Calculated properties

HfSSe-on-HfS2 bilayer, AbC BcA stacked, with the HfSSe layer ordered Se-Hf-S upward, registry given bottom first, anions in caps, strained to a shared lattice constant a | rev-vdW-DF2 (remark: not checked against measurements) | valence band edge referenced to the upper vacuum level: -5.828 eV | EC − E_vac,top: -5.344 eV
an antiparallel bilayer of CdI2-type ZnBr2 on GaSe in AbbA BaC stacking, sites lettered from the bottom, anions in capitals, strained to a common lattice | DFT-LDA (remark: not checked against measurements) | valence band edge referenced to the upper vacuum level: -5.895 eV | EC − E_vac,top: -3.900 eV
bilayer of GaSe-type GaInS2 (S-In-Ga-S from the bottom) on PtSe2 in AbC BaaB stacking, registry given bottom first, anions in caps, strained to a shared lattice constant a | optB86b-vdW (remark: not checked against measurements) | valence band edge referenced to the upper vacuum level: -5.418 eV | EC − E_vac,top: -4.303 eV
HfSSe (Se-Hf-S from the bottom) on GaSe bilayer in AbbA CaB stacking, registry given bottom first, anions in caps, strained to a shared lattice constant a | HSE06 on r2SCAN+rVV10 geometries (remark: not checked against measurements) | E_VBM relative to the top-surface vacuum level, at k = Γ + 0.17(K − Γ): -6.142 eV | wavefunction weight on layer 1 from the bottom at the valence band edge Ev: 86 % | wavefunction weight on layer 2 from the bottom at the valence band edge Ev: 14 % | CBM energy at the M point referenced to the top-surface vacuum level: -4.757 eV | fraction of the CBM probability density in layer 1 from the bottom: 0.00 % | fraction of the CBM probability density in layer 2 from the bottom: 100 %
α-In2Se3-type In2S3 bilayer with AcBbA BcCaB stacking and the fourfold-coordinated cations of both layers next to the interface, biaxial strain of -4%, stacking sequence read from the bottom up, capital letters denote anions | rev-vdW-DF2 with spin-orbit coupling (remark: not checked against measurements; a layer's own planes slip at some shifts, so it may keep its form only by symmetry) | Ev(Γ) vs. top-surface vacuum level: -6.901 eV | wavefunction weight on layer 1 from the bottom at the valence band edge Ev: 0.00 % | wavefunction weight on layer 2 from the bottom at the valence band edge Ev: 100 % | EC(Γ) − E_vac,top: -6.054 eV | fraction of the CBM probability density in layer 1 from the bottom: 50 % | fraction of the CBM probability density in layer 2 from the bottom: 50 %
GaSe-like AlS monolayer supported on a polar α-In2Se3-like Ga2S3 monolayer, polarization away from AlS (GaSe prototype), AlS on the sixfold surface of the polar layer, 1×1 on 1×1 supercells, polar layer strained to fit | optB86b-vdW (remark: not checked against measurements) | valence band edge referenced to the upper vacuum level: -6.317 eV | EC − E_vac,top: -5.048 eV
a bilayer of PtSSe (S-Pt-Se from the bottom) on HfS2 in AbC AcB stacking, sites lettered from the bottom, anions in capitals, strained to a common lattice | optB86b-vdW (remark: not checked against measurements) | valence band edge referenced to the upper vacuum level: -5.540 eV | EC − E_vac,top: -4.664 eV
6-layer WS2 multilayer stacked AbA BcB CaC AbA BcB AbA from the bottom up, stacking listed bottom to top, anions in uppercase | DFT-LDA (remark: not checked against measurements) | valence band edge referenced to the upper vacuum level: -5.257 eV | EC − E_vac,top: -4.424 eV
bilayer of BiTeBr (Te-Bi-Br from the bottom) in AbC BaC stacking, stacking listed bottom to top, anions in uppercase | DFT-LDA (remark: not checked against measurements) | valence band edge referenced to the upper vacuum level: -6.550 eV | EC − E_vac,top: -5.518 eV
a stack of α-In2Se3 (fourfold side up), α-In2Se3 (fourfold side down) and α-In2Se3 (fourfold side down) (bottom to top) in AcBbA CaAbC BcCaB stacking, sites lettered from the bottom, anions in capitals | r2SCAN+rVV10 (remark: not checked against measurements; rough, as the gap is nearly or fully closed) | vacuum-aligned VBM (top-side vacuum, at fractional distance 0.30 from Γ to M): -6.706 eV | wavefunction weight on layer 1 from the bottom at the valence band edge Ev: 0.00 % | wavefunction weight on layer 2 from the bottom at the valence band edge Ev: 0.00 % | wavefunction weight on layer 3 from the bottom at the valence band edge Ev: 100 % | EC(Γ) − E_vac,top: -6.689 eV | fraction of the CBM probability density in layer 1 from the bottom: 44 %
ZnCl2/PtS2 bilayer with CdI2-type ZnCl2 over PtS2, antiparallel, in AbC AcB stacking, registry given bottom first, anions in caps, strained to a shared lattice constant a | rev-vdW-DF2 with spin-orbit coupling (remark: not checked against measurements) | E_VBM relative to the top-surface vacuum level, at k = Γ + 0.33(K − Γ): -6.237 eV | wavefunction weight on layer 1 from the bottom at the valence band edge Ev: 96 % | wavefunction weight on layer 2 from the bottom at the valence band edge Ev: 4 % | conduction band edge at a fraction 0.46 of the Γ→M path, referenced to the vacuum level above the slab: -4.580 eV | fraction of the CBM probability density in layer 1 from the bottom: 98 % | fraction of the CBM probability density in layer 2 from the bottom: 2 %
a CuInP2S6-type monolayer of AgGaP2S6, relaxed from a polar start | DFT-LDA (remark: not checked against measurements; it has no polar well) | valence band edge referenced to the upper vacuum level: -5.849 eV | EC − E_vac,top: -4.474 eV